Computed values

compound & space group & system & theory & electron band mass [m_e] \\
\hline
trigonal Pb2SrTe3 & P-3m1 & - & PBEsol & 0.16 \\
NaHgPS4 & I-4 & - & PBEsol & 0.43 \\
rhombohedral B5AlN4P2 & R3 & +1% biaxial strain in the (0001) plane, other dimensions held & HSE06 & 0.70 \\
monoclinic C7H4BrNS & P21 & - & r2SCAN+D3(BJ) & 2.37 \\